## CaLa2O2F4 (I4/mmm)
r²SCAN+rVV10 results
volume: 15.2 Å³ per atom

## O2SSeZr2 (P4/nmm), interstitial H (H_{i})
r²SCAN+rVV10, against HSE06's band edges results
defect's donor level, below the conduction-band bottom: 0.05 eV
defect's acceptor level, above the valence-band top: 1.30 eV
defect's deepest level, from the nearer band edge: 0.05 eV
formation energy of interstitial H⁺ at the valence-band top: 1.38 eV

## CuGe2As3 (Cc)
DFT (r2SCAN) results
net moment: 0.00 μB per atom

## F20Mo3Na2 (P-3)
r²SCAN+U+rVV10 results
shear modulus: 4 GPa
Young's modulus: 10 GPa

## LiMgNiZn3 (P63mc), (10-10) slab
DFT (r2SCAN) results
remark: on (10−10), next to Li, Mg and Zn
barrier to splitting adsorbed H2 in r2SCAN: 0.53 eV
barrier to splitting gaseous H2 in r2SCAN: 0.48 eV
transition-state energy for splitting H2 in r2SCAN: 0.48 eV

## AlGa2InO6 (C2/m)
hybrid DFT (HSE06) results
computed band gap: 4.16 eV

## Ti5S6 (P-3m1)
r²SCAN+rVV10 results
remark: the magnetic order is undecided
largest atomic moment: 0.54 μB
magnetisation: 0.00 T
size of the spin polarisation at Fermi level: 0.00 %
lead of parallel spins over the best other order: -4 meV per magnetic atom

## Fe2PdCu (P4mm)
DFT (r2SCAN) results
energy of formation: -0.02 eV per atom

## ordered InI0.5Br0.5 (Amm2)
HSE06 with spin-orbit coupling results
computed band gap: 1.18 eV

## IrAsS (Pca21)
DFT (r2SCAN) results
net moment: 0.00 μB per atom

## Ag8Li2Mg5Pb5S20 (I-4)
DFT (r2SCAN) results
density: 5.60 g/cm³
energy above competing phases: 102 meV/atom
cohesive energy: 3.34 eV/atom
states at Fermi level: 0.26 per eV per atom

## YHfAg6 (P4mm), (001) surface
the study of adsorption in HSE06+D4 (starting from r²SCAN's structures) results
adsorption energy of O by HSE06+D4: 2.36 eV